Computed values

monoclinic C12Cl8N4O2 in C2/m | rVV10 | reciprocal of the direction-averaged inverse hole effective mass: 1.891 m_0
rhombohedral Ni7Ta6 in R-3m | DFT (PBEsol) | lowest zone-centre optic mode frequency (negative when imaginary): 63.49 cm-1
trigonal SnNbHfS6 in P-31c | rev-vdW-DF2 | cell volume per atom: 22 Å³ per atom
monoclinic In2B2PAs3 in Cm | r2SCAN meta-GGA | cell volume per atom: 20 Å³ per atom
monoclinic Co2CaBaO8 in C2, cell parameters taken from BaCaIr2O8 | r2SCAN meta-GGA | largest single-site spin moment (m_max): 1.408 Bohr magnetons
cubic NiNb7 in Im-3m | PET-OMat-S (machine-learned potential) | incompressibility: 176 GPa
monoclinic GaAl3Se6 in Cm, biaxially strained by +3% in the (001) plane, cell otherwise fixed | GLLB-SC | calculated lowest direct band-gap energy E_dir: 3.402 eV
RaMgPH in P3m1 | r2SCAN meta-GGA | reciprocal of the direction-averaged inverse hole effective mass: 0.851 m_0 | shear modulus (VRH average): 27.96 GPa | polycrystalline Young's modulus (Hill): 68.97 GPa | elastic stiffness coefficient c11: 96.73 GPa | elastic stiffness coefficient c12: 37.74 GPa
orthorhombic PtRu5CoW5 in Imm2 | DFT-LDA | calculated E_gap: 0.0 eV
monoclinic Ni3CoCa2 in C2/m, +1.2% [010] uniaxial strain | DFT (PBEsol) | cell length a: 8.532 Å | cell parameter along the b axis: 5.096 Å | unit-cell parameter c: 4.932 Å | calculated density: 5.915 g/cm³ | mean distance to the closest neighbouring atom: 2.611 Å | minimum first-shell distance around Co: 2.466 Å
monoclinic In2Bi2Sb2Te9 in C2/m | DFT-LDA | DOS within ~0.4 eV of EF: 0.225 states/eV per atom
SiSn in F-43m, +1.5% biaxial strain in the (111) plane | r2SCAN meta-GGA | reciprocal of the direction-averaged inverse hole effective mass: 0.098 m_0 | energy relative to the unstrained structure: 5.529 meV per atom | ⟨σ∥⟩ (tension positive): 2.124 GPa
rhombohedral RuNaS3 in R-3 | MACE-MPA-0 (machine-learned potential) | elastic stiffness coefficient c44: 3.10 GPa | Poisson's ratio (Hill): 0.391 | isotropic aggregate VP: 3.258 km s⁻¹ | aggregate shear-wave velocity VS: 1.380 km s⁻¹ | Debye temperature derived from elastic moduli: 164.7 K
tetragonal PtNi3Ba2P8 in P-4m2 | r2SCAN meta-GGA | calculated E_gap: 0.0 eV
tetragonal CaC2 in I4/mmm, biaxially strained by -3.6% in the (110) plane, cell otherwise fixed | GLLB-SC | calculated lowest direct band-gap energy E_dir: 3.538 eV
orthorhombic Al4NiPtAgRh in Pmmm | DFT (PBEsol) | formation energy: -0.7 eV atom⁻¹